Calculations on Nb5V (C2/m) with PET-MAD-S 1.6 (machine-learned potential) yield a formation energy of 0.02 eV per atom.